Calculated properties

Task: estimate the RPBE//r2SCAN+rVV10 result for the removal of one surface atom as SiCl4(g) on HCl-dosed β-Si3N4(0001) with 6.0 nm⁻² OH and 6.0 nm⁻² NH, at HCl coverage 2.7 nm⁻² (1.50 nm² cell) (remark: not checked against measurements; a rebuilt layer, which a real surface needn't reach; an upper bound; the starting surface has a lower form).
Answer: E_rem, lowest value among the sites found, any ligands sourced from the surface 3.22 eV

Q: What does ωB97X-D3(BJ) give for the gas-phase formation of Mo(OH)4F2 and HF from Mo(OH)3F3 and H2O by protonolysis?
A: The Mo–F interatomic distance for the bond that reacts in the first reactant is 1.87 angstrom, the Mayer bond index for the Mo-F bond that reacts in the first reactant is 0.88, the net charge on the Mo atom in reactant 1 by Hirshfeld partitioning is 1.07 e, the separation between the H and O atoms of the second reactant's reacting bond is 0.96 angstrom and the second-reactant Mayer bond order for the H–O bond that undergoes reaction is 1.00.

Q: What does r2SCAN+rVV10//rev-vdW-DF2 give for SiHSiH adsorbed on Ir(100) (remark: the same calculation in rev-vdW-DF2 missed its lab check; some starts fell apart, so it may be short-lived)?
A: The formation energy (reference species: SiH4(g), H2(g)) is -3.82 eV.

Task: estimate the DFT-r2SCAN result for an Ag dopant on a Zn site neighboring a vacant S site in zinc-blende ZnS (charge +1, atom: S with 3 Zn at 2.28 to 2.31 Å and 1 Ag at 2.42 Å, 2.4 Å from the defect).
Answer: ground-state partial charge on sulfur from Bader analysis -0.90 e and Bader charge difference Δq of S (defective minus pristine crystal) 0.04 e

Q: What does RPBE on rescaled rev-vdW-DF2 geometries give for an O-atom adlayer on ScSi(010) (Sc-terminated) (axes c < a < b, 10.3 O atoms/nm²) (remark: the same calculation in rev-vdW-DF2 missed its lab check on pure metals; metastable, as a structure with a displaced host atom lies lower)?
A: The E_ads per O atom vs. gas-phase H2O − H2, negative when exothermic is -1.34 eV.

Task: estimate the RPBE on rescaled r2SCAN geometries result for the Mn_Rh-O_i pair in Rh (rhodium metal) (space group Fm-3m) (108-site supercell) (remark: not checked against measurements; only an order of magnitude, with no vibrational entropy).
Answer: log10 of the equilibrium association constant K = [XY]/([X][Y]) in dilute solution at 100 °C (pair and free-solute concentrations per host atom) 9.5 and log10 of the equilibrium association constant K = [XY]/([X][Y]) in dilute solution at 400 °C (pair and free-solute concentrations per host atom) 5.5

Q: What does LAK on r2SCAN geometries give for an O atom (bonded to 2 In and 1 Zn at 1.96 to 2.15 Å) in amorphous phase of In-Ga-Zn-O with 2:1:3 cation stoichiometry (defect-free, quenched sample 7) (remark: such values missed their lab check; a learned potential made the glass)?
A: The ¹⁷O QCC (C_Q) is 3.27 MHz.

Task: estimate the DFT-HSE06 result for the Cr interstitial in bixbyite indium(III) oxide (space group Ia-3) (in the lowest form on its migration path) (remark: depends on the cell's size; a rival form or path lies close; not checked against measurements).
Answer: relaxation volume in charge state +3 with the Fermi level at the valence band maximum 10.2 Å3 and relaxation volume (charge state +3, electron reservoir at the CBM) 28.0 Å3

Q: What does LAK on r2SCAN geometries give for an O atom (bonded to 2 In and 1 Ga at 1.84 to 2.18 Å) in amorphous In-Ga oxide (In:Ga = 1:5) (defect-free, quenched sample 4) (remark: such values missed their lab check; a learned potential made the glass)?
A: The ¹⁷O QCC (C_Q) is 5.21 MHz.

Q: What does ωB97X-D3(BJ) give for gaseous Ga(OH)(Me-amd)2⁻ (doublet, rearranged, anion of: bis(N,N'-dimethylacetamidinato)(hydroxo)gallium) (remark: the ion is at best metastable)?
A: The Hirshfeld partial charge on gallium is 0.29 e and the Hirshfeld spin population on the Ga atom is 0.67.

Task: estimate the r2SCAN+rVV10 result for the polar Pca2₁ phase of Hf0.75Zr0.25O2 with 12.5 cat.% Ga and compensating vacancies on 3.12% of O sites (stress-free, one quasi-random Hf21Zr7Ga4O62 cell, uniform polarization reversal with the polar and spacer layers swapping roles) (remark: this method missed its lab check; real films switch at far lower fields).
Answer: intrinsic coercive field from the maximum slope of the switching path, forward 12.9 MV/cm and intrinsic E_c from the steepest slope of the path (backward) 6.4 MV/cm

Q: What does transition-state theory on RPBE with r2SCAN+rVV10's prefactor give for a single Au adatom on Cu(110) under 3% of biaxial tension (remark: not checked against measurements)?
A: The single-path hopping rate in the second most favorable direction at 25 °C is 0.014 s⁻¹, the single-path hopping rate in the second most favorable direction at 100 °C is 9.7 s⁻¹, the single-path hopping rate in the second most favorable direction at 250 °C is 17000 s⁻¹ and the single-path hopping rate in the second most favorable direction at 400 °C is 1e+06 s⁻¹.

Task: estimate the PBEsol on r2SCAN geometries result for amorphous SiBCN with 8% H and one added Ir atom (charge -1, Fermi level at mid-gap, mean over cells' lowest sites) (remark: not checked against measurements; the glass is a bond-switching model; the guest binds to a flaw of the glass in some cells; the glass settled further in some cells).
Answer: solution energy relative to bulk Ir -0.21 eV and solution energy (atomic Ir reference) -8.58 eV

Task: estimate the r2SCAN molecular dynamics result for one impact of a neutral 25 eV Ar atom on fluorinated monoclinic HfO2(-111), with 18.3 F per nm², after adding 3.1 HF per nm² (incident along the normal, aimed at a point 0.1 Å from the highest Hf atom, on a line that passes 0.82 Å from F 1.7 Å above the top and 0.10 Å from Hf at the top, slab at 0 K) (remark: the total energy wasn't well conserved; one trajectory, not a mean).
Answer: kinetic energy of the remaining atoms at the end of the simulation (318 fs) 7.18 eV, ΔE_pot at end of run (318 fs) 8.97 eV and energy extracted by the damping forces emulating the rest of the solid over the whole 318 fs run 4.41 eV

Task: estimate the DFT-HSE06 result for Si on Ge's site next to interstitial H in diamond-cubic Ge (space group Fd-3m) (in its lowest form at each charge).
Answer: lowest principal value of the defect elastic dipole, q = +1, Fermi energy at the valence-band maximum (expansion positive) 2.7 eV, elastic dipole tensor, middle principal component, q = +1, E_F at VBM, positive if the defect expands the lattice 2.7 eV and P_max(q = +1, E_F = E_VBM), largest eigenvalue of the elastic dipole tensor (positive = expansion) 7.2 eV

Task: estimate the HISS result for an O vacancy near the interface of Al2O3 on As-terminated In0.5Ga0.5As(001) (1.3 Å into the amorphous Al2O3 from interface 2, the lower As-terminated (001) face of In0.5Ga0.5As against Al2O3, at a site bonded to 3 Al) (remark: one site in one model; one charge is only metastable; includes a wider rearrangement of the stack; not converged with the cell's size; a lower structure may be missing; the same calculation in HSE06 missed its lab check).
Answer: E_t − E_v (+2/+1), In0.5Ga0.5As 1.34 eV

Q: What does r2SCAN+rVV10 give for a surface O atom (bonded to H and Si, and to In of the adsorbate; donating an H bond to O; 0.1 Å below the adsorbate-free surface's top heavy atom) beside intact adsorbed InI3 on α-cristobalite SiO2(101) with 4.9 Q³ silanols/nm² (coverage 0.61 per nm²)?
A: The length of the O–H bond is 0.98 angstrom, the length of the O–Si bond is 1.67 angstrom, the O(surface)-In(adsorbate) bond distance is 2.26 angstrom and the H-to-acceptor separation in the H bond donated to oxygen is 2.08 angstrom.

Q: What does PBE0-D3(BJ)//ωB97X-D3(BJ) give for Cl⁺ fragment ion production via e⁻ + ScCl2(NiPr2) → ScCl(NiPr2) + Cl⁺ + 2e⁻ in the gas phase (remark: not checked against measurements)?
A: The thermodynamic threshold energy at 0 K is 18.29 eV.

Q: What does optB86b-vdW give for a bilayer of GaSe-type Ga2SeTe (Te-Ga-Ga-Se from the bottom) on ZrSe2 in AbC BaaB stacking (sites lettered from the bottom, anions in capitals, strained to a common lattice) (remark: not checked against measurements; rough, as the gap is nearly or fully closed)?
A: The VB edge position relative to E_vac on the upper side is -5.238 eV and the E_C − E_vac,top is -5.261 eV.

Task: estimate the DFT-HSE06 result for interstitial Al in wurtzite AlN (space group P63mc) (net spin 1 μB at charge +2 and 0 μB at charge +1) (remark: one charge is never the lowest (negative U); such values missed their lab check).
Answer: full width at half maximum of the emission band at 0 K for electron capture at charge +2 0.43 eV and emission FWHM at 0 K for hole capture in charge state +1 0.48 eV

Task: estimate the binary-encounter-Bethe (BEB) theory on G0W0 levels//ωB97X-D3(BJ) result for gaseous SbH2(NH2) (name: amidodihydridoantimony) (remark: not checked against measurements).
Answer: total electron impact ionisation cross-section at 70 eV 8.49 Å², total electron impact ionisation cross-section at 100 eV 7.94 Å², total electron impact ionisation cross-section at 200 eV 5.96 Å², total electron impact ionisation cross-section at 500 eV 3.35 Å² and total electron impact ionisation cross-section at 1000 eV 2.00 Å²

Q: What does harmonic transition-state theory on r2SCAN+rVV10//rev-vdW-DF2 give for the reaction Ru(chd)(CO)3* → Ru(CO)3* + chd* on Al-terminated RuAl(100) precovered with 1.9 CH3CH(CH2)CH3 per nm² (1.61 nm² cell, chd: 1,3-cyclohexadiene) (remark: the same calculation in rev-vdW-DF2 missed its lab check on clean surfaces' barriers; a lower path may have been missed; DFT didn't follow the whole path; may be too fast, as any rise to the separated fragments isn't counted)?
A: The 200 °C forward rate constant, log10(k/s⁻¹) is 6.0, the 300 °C forward rate constant, log10(k/s⁻¹) is 7.3 and the 400 °C forward rate constant, log10(k/s⁻¹) is 8.2.

Q: What does DFT-r2SCAN give for the bcc W Σ3 (112)[1-10] coherent twin boundary with Ru at the boundary (1.36 solute atoms per nm²) (remark: this method missed its lab check)?
A: The segregation energy at the most favorable segregation site, referenced to the lowest-energy bulk W site (negative means segregation is favorable) is -0.63 eV.

Q: What does DFT-r2SCAN give for the 10 non-hydroxyl O atoms (those within 4 Å of the defect) at interstitial H (charge +1; as a hydroxyl; nearest metals Zn at 2.3 Å, Zn at 2.3 Å, Ga at 2.4 Å, Zn at 2.5 Å and Ga at 3.0 Å) in amorphous gallium zinc oxide with an atomic Ga:Zn ratio of 1:1 (remark: not checked against measurements; a learned potential made the glass; without the cell's charged background, about 0.2 eV higher per unit of positive charge)?
A: The mean O 1s ΔBE (initial state, same atoms, defective minus defect-free) is 0.22 eV.

Q: What does ωB97M-V/SMD//B3LYP-D4 give for the aqueous cleavage of the Si-O bond of Si(OH)3-OAl(OH)3⁻ (a cluster model of a silicate of Al) by OH⁻ (3 further explicit waters, etchant at 1 mol/L, associative path) (remark: this method missed its lab check; continuum solvation is poor at so high a charge; includes the metal's uptake of water; the metal may hold too few waters; forms with a further bridge, which can be much lower, were left out)?
A: The G_rel of the product complex (25 °C, reference: infinitely separated reactants) is 9.8 kJ/mol.

Q: What does LDA on r2SCAN+rVV10 geometries give for a ferroelectric Pca2_1 Hf0.5Zr0.5O2(001) film sandwiched between W(110) electrodes under short-circuit conditions (10 cation planes thick, ordered alloy, bcc W strained to fit the film, abrupt single-domain model, polarization counted from cubic fluorite) (remark: not checked against measurements)?
A: The electric field in the film perpendicular to the interfaces (positive in the polarisation direction) is 1.9 MV/cm.

Task: estimate the HSE06 ΔSCF on r2SCAN geometries result for a Ge dopant on a La site neighboring a Zr dopant on a La site in hexagonal lanthana (space group P-3m1) (charge -2, atom: O with 1 Zr at 2.03 Å and 2 La at 2.32 to 2.33 Å, 2.0 Å from the defect) (remark: such values missed their lab check).
Answer: ΔE_B(O 1s) relative to the same site in the perfect lattice -0.14 eV and O 1s binding energy minus its site-averaged value in the defect-free lattice -0.01 eV

Q: What does ωB97M-V//ωB97X-D3(BJ) give for the gas-phase reaction Mo(MeCp)(CO)(NO) + Si(OH)(OSiH3)3 → MoH(OSi(OSiH3)3)(MeCp)(CO)(NO) (second reactant: a molecular model of a lone silanol; surface modeled: silica)?
A: The Eckart tunneling coefficient of the highest-lying transition state at 100 °C is 1, the Eckart tunneling coefficient of the highest-lying transition state at 200 °C is 1, the Eckart tunneling coefficient of the highest-lying transition state at 300 °C is 1 and the Eckart tunneling coefficient of the highest-lying transition state at 400 °C is 1.

Task: estimate the DFT-r2SCAN result for Ti substituting for Si at the Σ3 (112)[1-10] symmetric tilt grain boundary in fluorite CoSi2 (substituting for Si 3.4 Å from the boundary plane, one solute atom per 1.04 nm²) (remark: not checked against measurements).
Answer: ΔE_seg from a substitutional site in bulk CoSi2 (negative = attractive) -0.19 eV

Task: estimate the HISS result for H at an interstitial site near the interface between (001)-oriented silicon and its SiO2 overlayer in model 3 (1.3 Å into the amorphous SiO2 from interface 1, bonded to 1 Si at charge +1, bonded to 1 Si at charge -1, Fermi level at the VBM of Si, against H2 molecules) (remark: one site in one model; its rebonding leaves an atom further out short of a bond; not checked against measurements).
Answer: formation energy of the defect with charge q = -1 2.48 eV

Task: estimate the r2SCAN ΔSCF on HSE06 geometries result for an O atom (bonded to 4 Zr at 2.15 to 2.68 Å; 5.1 Å from the defect's centre; 5.1 Å into the amorphous ZrO2 from the other interface) at an O vacancy (charge 0; 5.6 Å into the amorphous ZrO2 from the interface) in a stack of bilayer of a-ZrO2 on top of a-Al2O3 (remark: atoms' shifts narrowly missed their lab check; one small model of the interface).
Answer: core-level shift (CLS) of O 1s from its mean binding energy inside the pristine (defect-free) amorphous ZrO2 -0.17 eV

Q: What does G0W0@ωB97X-D3(BJ)//ωB97X-D3(BJ) give for gaseous Nb(NtBu)F3 (name: (tert-butylimido)trifluoroniobium) (remark: not checked against measurements)?
A: The E_B of occupied level 1 (numbered from the HOMO, degenerate levels grouped) is 10.3 eV, the E_B of occupied level 2 (numbered from the HOMO, degenerate levels grouped) is 12.7 eV, the E_B of occupied level 3 (numbered from the HOMO, degenerate levels grouped) is 13.0 eV, the E_B of occupied level 4 (numbered from the HOMO, degenerate levels grouped) is 13.5 eV, the E_B of occupied level 5 (numbered from the HOMO, degenerate levels grouped) is 14.3 eV and the E_B of occupied level 6 (numbered from the HOMO, degenerate levels grouped) is 14.7 eV.